Computed values

rev-vdW-DF2 gives the dissociation of adsorbed C₆H₆ into adsorbed cyclo[CCHCHCHCHCH] and adsorbed H on Ni(111) (remark: this method missed its lab check) a barrier height from the adsorbed reactant to the transition state of 1.28 eV and a transition-state energy referenced to the vapor-phase reactant of -0.51 eV.
detailed balance with unit sticking on rev-vdW-DF2 gives the AlBr/Mo(321) adsorption system (remark: this method missed its lab check on binding energies; some starts fell apart, so it may be short-lived) a common logarithm of the desorption rate coefficient k_des in s⁻¹ at 200 °C of -23.5, a common logarithm of the desorption rate coefficient k_des in s⁻¹ at 300 °C of -16.6 and a common logarithm of the desorption rate coefficient k_des in s⁻¹ at 400 °C of -11.8.